DD-RSH-CAM predicts that the Na(i) defect in CdTe (remark: a lower state may be missing; this method missed its lab check) has a highest stable charge of 1 e and a lowest stable charge of 0.00 e.
HSE06 gives the Cu(Al) defect in Ga3AlP4 in P-43m (ordered alloy) (remark: this method missed its lab check) a highest stable charge of 0.00 e and a lowest stable charge of -2 e.
r²SCAN+rVV10 with HSE06 band edges predicts that Sn on Al's site in Al2SbAs in P-4m2 (an ordered alloy) (remark: this method missed its lab check) has a highest stable charge of 1 e and a lowest stable charge of 0.00 e.
HSE06 gives the Li(Mo) defect in 3R-MoS2 a highest stable charge of 0.00 e.